Calculated properties

optB88-vdW//rev-vdW-DF2 predicts that Co(CH2CCH2)(CO) adsorbed on Co(0001) (remark: the same calculation in rev-vdW-DF2 missed its lab check) has a formation energy referenced to solid Co and gas-phase CH4, H2O and H2 of 4.37 eV.